Formula, Case, Theory, Remark, Result
RhCl2(ads) → RhCl(ads) + Cl(ads) on Rh(111) at a Si precoverage of 15.9 nm⁻², surface cell area 1.01 nm², rev-vdW-DF2, this method missed its lab check on clean surfaces' barriers; a bond is so stretched that an adsorbate may be little more than its pieces, activation energy (Ea) relative to the adsorbed reactant state 0.33 eV
the reaction cyclo[CH(SiH)CHCHCHCH]* → cyclo[CH(Si)CHCHCHCH]* + H* on Ru/Si-terminated CsCl-type RuSi(110), -, r2SCAN+rVV10//rev-vdW-DF2, the same calculation in rev-vdW-DF2 missed its lab check, activation energy (Ea) relative to the adsorbed reactant state 0.77 eV
surface reaction Ir(cyclo[CCHCHCHCH])_ads → Ir_ads + cyclo[CCHCHCHCH]_ads on Ir(111), -, r2SCAN+rVV10//rev-vdW-DF2, the same calculation in rev-vdW-DF2 missed its lab check, activation energy (Ea) relative to the adsorbed reactant state 1.09 eV
CNH2* → NH2* + C* on Al/Rh-terminated RhAl(110), -, RPBE//rev-vdW-DF2, -, activation energy (Ea) relative to the adsorbed reactant state 1.71 eV
reaction AlCpI* → AlI* + (Cp)* on Al-terminated γ-TiAl(110), -, optB88-vdW//rev-vdW-DF2, the same calculation in rev-vdW-DF2 missed its lab check, activation energy (Ea) relative to the adsorbed reactant state 0.37 eV
reaction Ni(CH2CHCH2)(Cp)* → Ni(Cp)* + CH2CHCH2* on Al/Ni-terminated NiAl(110) precovered with 2.1 CH2CHCH2 per nm², surface cell area 0.94 nm², r2SCAN+rVV10//rev-vdW-DF2, the same calculation in rev-vdW-DF2 missed its lab check on clean surfaces' barriers; DFT didn't follow the whole path, activation energy (Ea) relative to the adsorbed reactant state 1.00 eV; ETS relative to the gas-phase reactant 0.22 eV
splitting of adsorbed CH3CHCH into adsorbed CH3CCH and one hydrogen adatom on the nitrogen-terminated (10-11) plane of epsilon-phase TaN, -, rev-vdW-DF2, this method missed its lab check, activation energy (Ea) relative to the adsorbed reactant state 0.46 eV
reaction Mo((CH3)3CN)(N(CH3)2)2* → Mo(N(CH3)2)2* + (CH3)3CN* on Mo(321), -, optB88-vdW//rev-vdW-DF2, the same calculation in rev-vdW-DF2 missed its lab check, activation energy (Ea) relative to the adsorbed reactant state 0.41 eV
surface reaction CH3C(CH)CHC(CH3)CH2O_ads → CH3C(C)CHC(CH3)CH2O_ads + H_ads on single-crystal Ru(10-11), -, optB88-vdW//rev-vdW-DF2, the same calculation in rev-vdW-DF2 missed its lab check, activation energy (Ea) relative to the adsorbed reactant state 0.41 eV
SiHOCH3* dissociation to CH3O* + SiH* on NbSi2(10-12)-Si, -, rev-vdW-DF2, this method missed its lab check; the surface itself rearranges, activation energy (Ea) relative to the adsorbed reactant state 0.23 eV
reaction SiOC(CH3)(CHC(CH3)(O))* → acac* + Si* on Si-terminated NiSi2(111), acac: acetylacetonate, RPBE//rev-vdW-DF2, -, activation energy (Ea) relative to the adsorbed reactant state 0.83 eV
MoO(NH)* dissociation to MoO* + NH* on β-Mo2N(001) (Mo/N termination), -, rev-vdW-DF2, this method missed its lab check, activation energy (Ea) relative to the adsorbed reactant state 1.75 eV
surface reaction BH3_ads → BH2_ads + H_ads on single-crystal Cu(111), -, rev-vdW-DF2, this method missed its lab check, activation energy (Ea) relative to the adsorbed reactant state 0.64 eV; ETS relative to the gas-phase reactant -0.79 eV
reaction Hacac* → acac* + H* on Si-terminated MnP-type RhSi(011) (axes b < a < c), "Hacac: acetylacetone (enol), acac: acetylacetonate", optB88-vdW//rev-vdW-DF2, "the same calculation in rev-vdW-DF2 missed its lab check; the barrier may be too low, as DFT didn't follow the whole path", activation energy (Ea) relative to the adsorbed reactant state 0.57 eV; ETS relative to the gas-phase reactant -1.00 eV
the reaction cyclo[CH(SiI)CHCHCHCH]* → (Cp)* + SiI* on Ni-terminated δ-Ni2Si(100) (axes b < a < c), -, rev-vdW-DF2, this method missed its lab check, activation energy (Ea) relative to the adsorbed reactant state 0.58 eV
reaction cyclo[CH(SiCl3)CHCHCHCH]* → cyclo[CH(SiCl2)CHCHCHCH]* + Cl* on Si-terminated hexagonal MoSi2(10-11), -, optB88-vdW//rev-vdW-DF2, "the same calculation in rev-vdW-DF2 missed its lab check; the barrier may be too low, as DFT didn't follow the whole path", activation energy (Ea) relative to the adsorbed reactant state 1.45 eV; ETS relative to the gas-phase reactant 0.00 eV
surface decomposition of MoO2I2* to MoO2I* + I* on the Si termination of Mo3Si(110), -, optB88-vdW//rev-vdW-DF2, the same calculation in rev-vdW-DF2 missed its lab check; it probably has a faster way to split, activation energy (Ea) relative to the adsorbed reactant state 0.53 eV; ETS relative to the gas-phase reactant -3.33 eV
the reaction PH2* → PH* + H* on Al-terminated RuAl(100), -, optB88-vdW//rev-vdW-DF2, the same calculation in rev-vdW-DF2 missed its lab check; the saddle has no imaginary mode on a rigid slab, activation energy (Ea) relative to the adsorbed reactant state 0.54 eV
Al(CH3)I2* dissociation to AlI2* + CH3* on Al3Ti(110)-Al, -, r2SCAN+rVV10//rev-vdW-DF2, the same calculation in rev-vdW-DF2 missed its lab check, activation energy (Ea) relative to the adsorbed reactant state 0.30 eV; ETS relative to the gas-phase reactant -1.80 eV
surface decomposition of AlClF2* to AlClF* + F* on the Al termination of Al3Ta(110), -, RPBE//rev-vdW-DF2, -, activation energy (Ea) relative to the adsorbed reactant state 0.73 eV; ETS relative to the gas-phase reactant -1.03 eV
reaction Al(iPr-amd)(CH3)2* → Al(iPr-amd)(CH3)* + CH3* on Al/Co-terminated CoAl(110), "iPr-amd: N,N'-diisopropylacetamidinate", RPBE//rev-vdW-DF2, "the reactant is unbound in this method, so this means little", activation energy (Ea) relative to the adsorbed reactant state 0.11 eV
"SiBr2Cl2(a) → SiBr2Cl(a) + Cl(a) on the Si-terminated (111) face of TiSi2, Strukturbericht C54", -, r2SCAN+rVV10//rev-vdW-DF2, the same calculation in rev-vdW-DF2 missed its lab check, activation energy (Ea) relative to the adsorbed reactant state 0.65 eV; ETS relative to the gas-phase reactant 0.20 eV
dissociation of adsorbed CHNH2 into adsorbed CNH2 and H on the N/Ti-terminated TiN(100) surface, -, optB88-vdW//rev-vdW-DF2, the same calculation in rev-vdW-DF2 missed its lab check, activation energy (Ea) relative to the adsorbed reactant state 1.32 eV
dissociation of adsorbed Al(CH3)F2 into adsorbed Al(CH3)F and F on the Al/Ir-terminated IrAl(110) surface, -, RPBE//rev-vdW-DF2, -, activation energy (Ea) relative to the adsorbed reactant state 0.66 eV; ETS relative to the gas-phase reactant -0.64 eV
surface decomposition of SiCl3* to SiCl2* + Cl* on the Si termination of CoSi2(111), -, optB88-vdW//rev-vdW-DF2, the same calculation in rev-vdW-DF2 missed its lab check, activation energy (Ea) relative to the adsorbed reactant state 0.39 eV
W(OH)_ads → W_ads + OH_ads step on Si-terminated WSi2(112) with the tetragonal structure, -, r2SCAN+rVV10//rev-vdW-DF2, the same calculation in rev-vdW-DF2 missed its lab check, activation energy (Ea) relative to the adsorbed reactant state 2.01 eV
reaction CoCp(CO)2* → CoCp(CO)* + CO* on Co(0001), -, RPBE//rev-vdW-DF2, -, activation energy (Ea) relative to the adsorbed reactant state 0.12 eV; ETS relative to the gas-phase reactant -0.35 eV
Co(CO)2(NO)* dissociation into Co(CO)(NO)* and CO* on the Co/Si-terminated CoSi(100) surface, -, RPBE//rev-vdW-DF2, -, activation energy (Ea) relative to the adsorbed reactant state 0.07 eV